Computed values

HSE06 on r2SCAN geometries predicts that an In atom (bonded to 6 O at 2.11 to 2.49 Å) in amorphous InGaZnO4 (quenched structure 1, no defects) (remark: such values missed their lab check, which had only other elements; a learned potential made the glass; the sign means little, as η is near 1) has a ¹¹⁵In quadrupole coupling C_Q (eQV_zz/h) of 168 MHz.
HSE06 on r2SCAN geometries gives an In atom (bonded to 5 O; 2.97 Å from the defect) at interstitial H (charge -1; as H on metal; nearest metals In at 1.7 Å, Ga at 2.9 Å, In at 3.0 Å, In at 3.4 Å and In at 3.4 Å) in amorphous multicomponent oxide with In, Ga and Zn cations in a mole ratio of 3:1:2 (remark: such values missed their lab check, which had only other elements; a learned potential made the glass; usually not the lowest form at this charge) a ¹¹⁵In quadrupole coupling C_Q (eQV_zz/h) of -223 MHz.